Formula & Symmetry & Theory & Mean atomic volume [Å^3/atom] \\
\hline
tetragonal Fe2YC2 & I4/mmm, #139 & AM05+U & 10.9 \\
tetragonal GaNiPtCo & P4/nmm, #129 & MACE-MPA-0 (machine-learned potential) & 13.0 \\